crystal  system  method  remark  chlorine-silicon distance in the activated complex (bond being broken) [Å]  net charge on the adsorbate at the saddle point (Bader partitioning) [e]  ZPE correction to the forward barrier [eV]
SiH2Cl2* → SiH2Cl* + Cl* on Si-terminated C54-TiSi2(111) with preadsorbed C6H6 at 1.7 nm⁻²  slab area 1.82 × 10⁻¹⁴ cm² per cell  rev-vdW-DF2  the saddle has no imaginary mode on a rigid slab  2.77  -0.82  0.03